Simulation summary

Formula, Space group, Theory, Compression modulus [GPa]
tetragonal WTaCN, No. 123, PET-OMat-S (machine-learned potential), 326